α-cristobalite SiO2(101) with 4.9 single silanols per nm², N atom (in C6H17N2OZr; bonded to 2 C and Zr; one of 2 alike) of the adsorbed product of the step O-Zr(NEtMe)3* + H2O → O-Zr(NEtMe)2(OH)* + HNEtMe (earlier: Zr(NEtMe)4 binds at O-H and loses NEtMe as HNEtMe), coverage 0.61 per nm² by r2SCAN ΔSCF on r2SCAN+rVV10 geometries (remark: its lab check passed, but had no case like this; the product may have lower forms) → nitrogen 1s ionisation energy referred to the adsorbate-free surface's vacuum level after calibration against a single measured line 402.74 eV
β-Si3N4(0001) slab terminated by 6.0 NH2 and 6.0 NH per square nanometer of surface, N atom (in C3H9AlNO; bonded to 2 H and Al) of the adsorbed product of the step N-AlMe(OiPr)* + NH3 → N-Al(NH2)(OiPr)* + CH4 (earlier: AlMe2(OiPr) monomer binds at N-H and loses Me as CH4), areal coverage of 0.67 per square nanometer by HSE06 ΔSCF on r2SCAN+rVV10 geometries (remark: its lab check passed, but had no case like this; the product may have lower forms) → nitrogen 1s ionisation energy referred to the adsorbate-free surface's vacuum level after calibration against a single measured line 401.48 eV, N 1s BE shift from the substrate signal 1.04 eV